At the r2SCAN+rVV10 level, CsAs2Te in P21/m shows an E_hull of 0.0 meV per atom, a cohesive energy of the solid of 2.92 eV per atom, a D_calc of 4.73 g/cm³ and a formation enthalpy with spin-orbit coupling of -0.573 eV per atom. At the r2SCAN+rVV10 level, Ag2Y2TeSe3 in Cm shows an average net Bader charge per Ag atom of 0.22 e, an average net Bader charge per Y atom of 1.95 e, an average net Bader charge per Te atom of -0.94 e and an average net Bader charge per Se atom of -1.13 e. At the HSE06 level, EuBr2 in P-3m1 shows a calculated min. direct gap of 3.29 eV. At the r2SCAN shifted to the HSE06 gap level, NaCeO(AsO4) in C2/c shows an index of refraction at 589 nm approximately perpendicular to the bc-plane of 1.77, a refractive index at 589 nm for light polarized along b of 1.79 and an index of refraction at 589 nm for light polarized 4° from the c-axis of 1.95. At the r²SCAN level, Rh4Ba2Sb3As in P-4m2 shows a n(Ba 5p) per atom summed over filled states of 6.0, a band center ε_5p − E_F of occupied Ba states of -13.23 eV, a n(Rh 4d) per atom summed over filled states of 8.5, a band center ε_4d − E_F of occupied Rh states of -2.41 eV, a n(Sb 5s) per atom summed over filled states of 1.6 and a band center ε_5s − E_F of occupied Sb states of -9.86 eV. According to r²SCAN, CaNiZnSi2 in I-4m2 has an ε_2^inter(3 eV) of 14 and an ε_2^inter(5 eV) of 7.9. According to r²SCAN, Pd9VTi2 in P4/mmm has a Ti 3d contribution to N(E_F) in states per eV per Ti atom of 0.36, a V 3d contribution to N(E_F) in states per eV per V atom of 1.05 and a Pd 4d contribution to N(E_F) in states per eV per Pd atom of 0.080. According to r²SCAN, Fe4WTa in F-43m has an EFG V_zz (Ta) of 0.00 ×10²¹ V/m², an EFG V_zz (W) of 0.00 ×10²¹ V/m², an EFG V_zz (Fe) of -3.48 ×10²¹ V/m² and a η of the EFG at Fe of 0.00. At the r²SCAN level, TiHfCSe in P-3m1 shows a size of the Ti NMR quadrupolar coupling C_Q of 8.41 MHz, a highest Ti NQR frequency of 1.80 MHz, an EFG V_zz (Se) of 7.85 ×10²¹ V/m² and a η of the EFG at Se of 0.00. At the r2SCAN+U+rVV10 level, Mn4(C2O4)(PO4)2·2H2O in P21/c shows an EFG V_zz (C) of 3.61 ×10²¹ V/m², a η of the EFG at C of 0.32, an EFG V_zz (P) of -1.44 ×10²¹ V/m² and a η of the EFG at P of 0.52. According to HSE06, MnNa2P2O7 in P-1 has a calculated electronic band gap of 5.27 eV. At the r²SCAN level, OsSmBa2O6 in Fm-3m shows a n(O 2p) per atom summed over filled states of 5.0 and an occupied O 2p band centre relative to the VBM of -3.47 eV. According to r2SCAN+U+rVV10, MnPbCs2Cl6 in Fm-3m has a largest on-site spin moment (sphere-integrated) of 4.46 Bohr magnetons. At the r²SCAN level, Ti3Zr4 in P6_3/m shows a real part ε_1 of the complex permittivity for 633 nm light of -2.0 and an ε_2 at 633 nm of 28. At the r2SCAN+U level, FeBiO3 in R-3 shows an EFG V_zz (Bi) of -46.8 ×10²¹ V/m², a η of the EFG at Bi of 0.00, a size of the Bi NMR quadrupolar coupling C_Q of 478 MHz, a highest Bi NQR frequency of 79.7 MHz, an EFG V_zz (Fe) of 1.12 ×10²¹ V/m² and a η of the EFG at Fe of 0.29. According to r2SCAN+U+rVV10, NiNa6Br6Cl2 in Fm-3m has a magnetization M of 0.00 μB per atom.